[HSE06 hybrid DFT] ZnCu2GeTe2Se2 in P1 (remark: doubtful): mean electron effective mass = 0.11 m_e
[HSE06 hybrid DFT] In2Cs3I5 in C2/m: density = 3.980 g/cm³, mean distance to the nearest neighbour = 3.641 Å, lattice constant a = 17.58 Å, lattice constant b = 5.311 Å, lattice constant c = 12.95 Å, β of the conventional cell = 119.4 °
[rev-vdW-DF2] Ta3Ru in Pm-3n: volume = 17.0 Å³/atom
[PET-MAD-S 1.6 (machine-learned potential)] CdBeO2 in I-42d, pressure: 6 GPa: volume = 10.0 Å³/atom